added Cu atom in a-La2Hf2O7, q = +2, ensemble mean over amorphous models, lowest-energy site in each by DFT-r2SCAN (remark: this method missed its lab check; a learned potential made the glass) => first-neighbour distance of the Cu atom 1.88 Å
additional copper atom in an amorphous SiBCN matrix containing 8% hydrogen, q = +2, ensemble mean over amorphous models, lowest-energy site in each by DFT-r2SCAN (remark: this method missed its lab check; the glass is a bond-switching model; the guest binds to a flaw of the glass in some cells; an electronic state is unsure) => first-neighbour distance of the Cu atom 1.94 Å
added Cu atom in a-GeSe2, q = -1, ensemble mean over amorphous models, lowest-energy site in each by DFT-r2SCAN (remark: this method missed its lab check; a learned potential made the glass; the guest binds to a flaw of the glass in some cells) => first-neighbour distance of the Cu atom 2.31 Å
added Cu atom in a-Si4O5N2, q = +2, ensemble mean over amorphous models, lowest-energy site in each by DFT-r2SCAN (remark: this method missed its lab check; a learned potential made the glass) => first-neighbour distance of the Cu atom 1.85 Å
borosilicate glass (4 B : 15 Si) with a single Cu interstitial, q = 0, ensemble mean over amorphous models, lowest-energy site in each by DFT-r2SCAN (remark: this method missed its lab check; the glass is a bond-switching model) => first-neighbour distance of the Cu atom 2.15 Å
Ge (Fd-3m), substitutional Cu on the Ge site at the 90° Shockley partial dislocation, Burgers vector 1/6⟨112⟩, line along ⟨110⟩, glide plane (111), core structure: glide set, with the double-period reconstruction, one defect per 16.1 Å of line by DFT-r2SCAN => nearest-neighbor distance of Cu in bulk, q = -2 2.3 Å, Löwdin partial charge of Cu in the bulk for the -2 charge state 0.80 e, Hirshfeld μ(Cu), bulk site, charge state -2 0.14 μB
interstitial Cu solute atom in amorphous Si:H with c_H = 10 at.%, q = -1, ensemble mean over amorphous models, lowest-energy site in each by DFT-r2SCAN (remark: this method missed its lab check; a learned potential made the glass) => first-neighbour distance of the Cu atom 2.29 Å
added Cu atom in a-HfAl2O5, q = +1, ensemble mean over amorphous models, lowest-energy site in each by DFT-r2SCAN (remark: this method missed its lab check; a learned potential made the glass) => first-neighbour distance of the Cu atom 1.94 Å
W (Im-3m), Cu_W at the 1/2⟨111⟩ screw dislocation, dislocation with b = 1/2⟨111⟩ lying along ⟨111⟩, defect–image distance 8.2 Å along the line by DFT-PBEsol => Cu nearest-neighbour distance at the dislocation core 2.63 Å, Löwdin atomic charge of Cu at the dislocation core 0.63 e, core-centre distance of the minimum-energy site 1.5 Å, percentage excess in Voronoi volume at its preferred site in the pristine core 3.4 %
added Cu atom in a-As2Se3, q = 0, ensemble mean over amorphous models, lowest-energy site in each by DFT-r2SCAN (remark: this method missed its lab check; a learned potential made the glass; the guest binds to a flaw of the glass in some cells) => first-neighbour distance of the Cu atom 2.38 Å
added Cu atom in a-TeO2, q = 0, ensemble mean over amorphous models, lowest-energy site in each by DFT-r2SCAN (remark: this method missed its lab check; a learned potential made the glass) => first-neighbour distance of the Cu atom 1.92 Å
added Cu atom in a-Ta2O5, q = +2, ensemble mean over amorphous models, lowest-energy site in each by DFT-r2SCAN (remark: this method missed its lab check; a learned potential made the glass) => first-neighbour distance of the Cu atom 1.88 Å
single Cu interstitial in amorphous SiO2 containing one OH group for every six Si atoms, q = +2, ensemble mean over amorphous models, lowest-energy site in each by DFT-r2SCAN (remark: this method missed its lab check; the glass is a bond-switching model) => first-neighbour distance of the Cu atom 1.92 Å
added Cu atom in a-Na2Si2O5, q = +2, ensemble mean over amorphous models, lowest-energy site in each by DFT-r2SCAN (remark: this method missed its lab check; a learned potential made the glass) => first-neighbour distance of the Cu atom 1.90 Å
extra Cu atom in phosphosilicate glass with one P to eight Si, q = 0, ensemble mean over amorphous models, lowest-energy site in each by DFT-r2SCAN (remark: this method missed its lab check; the glass is a bond-switching model) => first-neighbour distance of the Cu atom 1.86 Å
Co (P6_3/mmc), Cu_Co at the prismatic ⟨a⟩ edge dislocation, 1/3⟨11-20⟩(1-100) slip system, line direction ξ = [0001], 1 defect per 8.2 Å of line length by RPBE => nearest-neighbor distance of Cu in the bulk 2.52 Å, Lowdin charge of Cu, bulk 0.40 e, Hirshfeld μ(Cu), bulk site 0.11 μB
an extra Cu atom in porous organosilicate glass (SiCOH) with two methyl groups to three Si, charge 0, mean over cells' lowest sites by DFT-r2SCAN (remark: this method missed its lab check; the glass is a bond-switching model) => first-neighbour distance of the Cu atom 2.09 Å
SiC (P6_3mc), copper on the silicon sublattice at the Si core of a basal 30° Shockley partial, 4H polytype, Burgers vector 1/3⟨1-100⟩, line along ⟨11-20⟩, glide plane (0001), core structure: glide set, with its core atoms paired along the line, one defect per 12.3 Å of line by DFT-r2SCAN => nearest-neighbor distance of Cu in bulk, q = -1 1.99 Å, Löwdin partial charge of Cu in the bulk for the -1 charge state 1.12 e, Hirshfeld μ(Cu), bulk site, charge state -1 0.62 μB
added Cu atom in a-SiO2, q = +1, ensemble mean over amorphous models, lowest-energy site in each by DFT-r2SCAN (remark: this method missed its lab check; a learned potential made the glass) => first-neighbour distance of the Cu atom 1.91 Å
GaAs (F-43m), substitutional Cu on the Ga site at the As-core 90° Shockley partial, Burgers vector 1/6⟨112⟩, line along ⟨110⟩, glide plane (111), core structure: glide set, with the double-period reconstruction, one defect per 16.0 Å of line by DFT-r2SCAN => nearest-neighbor distance of Cu in bulk, q = -2 2.35 Å, Löwdin partial charge of Cu in the bulk for the -2 charge state 0.74 e
added Cu atom in a-La2Si2O7, q = +2, ensemble mean over amorphous models, lowest-energy site in each by DFT-r2SCAN (remark: this method missed its lab check; a learned potential made the glass) => first-neighbour distance of the Cu atom 1.87 Å
added Cu atom in a-CaMgSi2O6, q = -1, ensemble mean over amorphous models, lowest-energy site in each by DFT-r2SCAN (remark: this method missed its lab check; a learned potential made the glass) => first-neighbour distance of the Cu atom 1.91 Å
added Cu atom in a-HfSiO4, q = -1, ensemble mean over amorphous models, lowest-energy site in each by DFT-r2SCAN (remark: this method missed its lab check; a learned potential made the glass) => first-neighbour distance of the Cu atom 2.00 Å
added Cu atom in a-Zr2Al2O7, q = +1, ensemble mean over amorphous models, lowest-energy site in each by DFT-r2SCAN (remark: this method missed its lab check; a learned potential made the glass) => first-neighbour distance of the Cu atom 1.87 Å